Calculated properties

With HISS, we obtain for V_O–S complex near the a-SiO2/a-InGaZnO4 interface, model 2 (z = 1.2 Å into amorphous InGaZnO4, with z = 0 at interface 1) (remark: one site in one model; shallow levels aren't counted; includes a wider rearrangement of the stack; its depth differs with its charge) a stable charge with the Fermi level at the VBM of amorphous InGaZnO4 of 2 e and a stable charge with the Fermi level at the CBM of amorphous InGaZnO4 of 0.00 e.